Computed values

La<sub>3</sub>Pd<sub>4</sub>Ge<sub>4</sub> (Immm) / r2SCAN meta-GGA / D<sub>calc</sub> 7.98 g/cm^3 / energy relative to competing phases -2 meV atom⁻¹ / E<sub>coh</sub> per atom 4.94 eV atom⁻¹ / density of states at the Fermi energy 0.64 per eV per atom
KAg<sub>3</sub>Ga<sub>20</sub>S<sub>32</sub> (I-42m) / HSE06 hybrid DFT / formation energy per atom -0.76 eV atom⁻¹
BaPt<sub>2</sub>SnSb (P2<sub>1</sub>/m), (100) slab / r2SCAN meta-GGA / surface energy γ 0.71 J m⁻²
Mn<sub>2</sub>RhTi<sub>2</sub>S<sub>8</sub> (C2/m), (20-1) slab / r2SCAN meta-GGA / surface energy γ 0.54 J m⁻²
Fe3Al2Ge (P-3m1), no spin / r2SCAN+rVV10 / D<sub>calc</sub> 7.19 g/cm^3 / E<sub>coh</sub> per atom 4.42 eV atom⁻¹ / density of states at the Fermi energy 1.024 per eV per atom
Sr<sub>5</sub>Cu<sub>2</sub>O<sub>8</sub> (I4/mmm) / r2SCAN+rVV10 / net spin moment 0.00 Bohr magnetons per atom
La<sub>8</sub>Zn<sub>7</sub>GeC<sub>8</sub> (Cm) / r2SCAN meta-GGA / K<sub>0</sub> 69 GPa
antiperovskite Mn3InN (Pm-3m), (100) surface / r2SCAN meta-GGA (remark: on the Mn2N side of (100), nearest to Mn) / r2SCAN energy of H<sub>2</sub> fragments coadsorbed on neighboring sites -0.29 eV
Ba<sub>3</sub>Si<sub>6</sub>O<sub>12</sub>N<sub>2</sub> (P-3) / HSE06 hybrid DFT / formation energy per atom -2.80 eV atom⁻¹
Ga<sub>2</sub>TiO<sub>5</sub> (Cmcm), (011) slab / r2SCAN meta-GGA / surface energy γ 0.85 J m⁻²
IrSbTe (P2<sub>1</sub>3) / HSE06 hybrid DFT / computed minimum direct energy gap 1.61 eV / computed SOC-corrected band gap 1.19 eV
Pa<sub>3</sub>Al (I4/mmm) / r2SCAN meta-GGA / D<sub>calc</sub> 13.14 g/cm^3 / energy relative to competing phases 32 meV atom⁻¹ / E<sub>coh</sub> per atom 5.81 eV atom⁻¹ / density of states at the Fermi energy 1.59 per eV per atom
KV<sub>3</sub>O<sub>7</sub> (Pmmn) / r2SCAN meta-GGA / K<sub>0</sub> 35 GPa
Ru<sub>5</sub>Si<sub>3</sub> (Pbam), (001) slab / GGA-PBEsol / surface energy γ 2.44 J m⁻²
Tl<sub>6</sub>Si<sub>2</sub>O<sub>7</sub> (P-3) / r2SCAN+rVV10 / computed minimum direct energy gap 1.53 eV
Mg<sub>4</sub>ZnO<sub>5</sub> (I4/m) / r2SCAN+rVV10 / K<sub>0</sub> 175 GPa
Hf<sub>3</sub>SnO<sub>8</sub> (P2) / r2SCAN+rVV10, with faces that a learned potential relaxed and DFT didn't / formation energy of a 5 nm nanoparticle from MLIP-relaxed slabs (no DFT relaxation) -3.179 eV atom⁻¹
ZrIn<sub>3</sub> (I4/mmm) / r2SCAN meta-GGA / K<sub>0</sub> 84 GPa
Tl3(CO3)F (P63/m) / HSE06 hybrid DFT / computed minimum direct energy gap 3.90 eV / computed SOC-corrected band gap 3.32 eV
Hf<sub>3</sub>NiN (Cmcm) / r2SCAN meta-GGA / elongation of the equilibrium crystal shape 1.07 / ECS flatness 1.01 / Wulff area fraction of the main facet family 35 % / weighted surface energy of the Wulff shape 2.274 J m⁻² / formation energy of a 5-nanometer particle -0.801 eV atom⁻¹ / degree of sphericity of the equilibrium crystal habit 0.94
HfSbTe (Immm) / r2SCAN+rVV10 / formation energy per atom -0.76 eV atom⁻¹
MnGeN2 (Pna21), interstitial Se / r2SCAN meta-GGA / relaxation volume of one Se interstitial 22.8 Å^3 / difference in total cell magnetic moment (with minus without one interstitial Se atom) 0.00 μB
Mn<sub>2</sub>Pd<sub>5</sub>Au<sub>5</sub> (C2/m) / r2SCAN meta-GGA / D<sub>calc</sub> 14.10 g/cm^3 / energy relative to competing phases 9 meV atom⁻¹ / E<sub>coh</sub> per atom 3.95 eV atom⁻¹ / density of states at the Fermi energy 0.29 per eV per atom
LaNd<sub>2</sub>Co (Pnma), (031) slab / r2SCAN meta-GGA / surface energy γ 0.82 J m⁻²